Simulation summary

Calculations on the reaction Ge2H6(g) + H* → GeH3* + GeH4(g) (exchange with a surface group; the molecule's Ge atom gives one of its own H atoms to the leaving group, and takes the surface's) at a surface Si atom on hydrogen-terminated Si(001)-2×1 surface, in-plane strain +1.5% (positive = tensile) (2.44 nm² surface cell) with transition-state theory on HSE06-D3(BJ)//r²SCAN+rVV10 (remark: not checked against measurements) yield a log k (base 10, s⁻¹) referenced to the adsorbed state, T = 800 °C of 6.1 and a log k (base 10, s⁻¹) referenced to the adsorbed state, T = 1000 °C of 7.3.